First-principles data

formula  space group  theory  remark  bulk over shear modulus  longitudinal sound speed [km/s]  transverse sound speed [km/s]  mean sound speed [km/s]  Debye temperature [K]  minimum lattice thermal conductivity [W/(m K)]
Ba5GaAl5  P-6m2  r2SCAN  metallic, and in good metals electrons carry most of the heat  1.66  3.51  2.03  2.25  210  0.41
YbCu2  P63/mmc  r2SCAN  metallic, and in good metals electrons carry most of the heat  2.45  3.59  1.85  2.07  243  0.63
CrV2O6  P-1  r2SCAN+U  -  1.92  6.20  3.43  3.83  487  1.3
La4Zn3Si  P4/mmm  r2SCAN  metallic, and in good metals electrons carry most of the heat  2.77  3.48  1.72  1.93  193  0.43
Sc4PdPt3  P4/mmm  r2SCAN  metallic, and in good metals electrons carry most of the heat  3.24  4.46  2.09  2.35  268  0.71
Ti4SnGeN2  P-6m2  r2SCAN  metallic, and in good metals electrons carry most of the heat  2.02  6.59  3.60  4.01  501  1.4
Ho2CdS4  Fd-3m  r2SCAN+rVV10  -  3.03  4.37  2.09  2.35  240  0.56
SrCr6S8  R-3  r2SCAN  -  1.73  5.12  2.93  3.25  364  0.86